{"formula": "SO2 adsorbed on α-cristobalite SiO2(101) with 2.4 –OSi(CH3)3 and 2.4 –OH per nm²", "case": "adsorbed without dissociation, 0.61/nm²", "xc": "r2SCAN+rVV10", "remark": "distant slab atoms move, so it may depend on the cell's size; one of several forms of this termination; at best metastable, as a reacted form is lower in r2SCAN+rVV10", "shortest hydrogen bond (O-H···O, from the surface's H to the acceptor) [Å]": 1.85, "largest change in S-O bond length on adsorption [Å]": 0.010}